Computed values

crystal  space group  system  functional  remark  result
Mg3Ir4Fe  P4/mmm  -  DFT (LDA)  -  formation enthalpy -0.20 eV/atom
CdSnSSe  Pmm2  at 8 GPa  r2SCAN+rVV10  -  relative volume change -13.19 %
CoW4P  P4/mcc  -  PET-OMat-S (machine-learned potential)  -  incompressibility 278 GPa
Cu8Nb  I4/mmm  -  PET-OMat-S (machine-learned potential)  -  lowest zone-centre optic mode frequency (negative when imaginary) 100.6 cm⁻¹
Mo3B2  P4/mbm  -  DFT (PBEsol)  -  volume per atom 11.2 Å³/atom
C6H12N4O8Ge  P-1  -  rVV10  doubtful  hole effective mass (harmonic mean over directions) 5.702 m_0
Ni6AlZr  P4/mmm  -  AM05  -  density of states within about 0.2 eV of the Fermi energy 0.801 states/eV per atom
anti-rutile dititanium nitride  -  -  r2SCAN+D3(BJ)  -  density of states within about 0.2 eV of the Fermi energy 0.445 states/eV per atom
Co5Mn4  I4/mmm  -  DFT (r2SCAN)  -  volume per atom 12.2 Å³/atom
Al4Ni3Ru2Ti  P4mm  -  DFT (LDA)  -  density of states within about 0.2 eV of the Fermi energy 0.481 states/eV per atom
FeCs3Se4  I4/mmm  -  SCAN+rVV10  not the ground state  largest on-site spin moment 3.202 Bohr magnetons
PbIn2HgI3Cl  P-1  P1 configuration, 47% heteroatomic pairs  DFT (PBEsol)  -  volume per atom 34.2 Å³/atom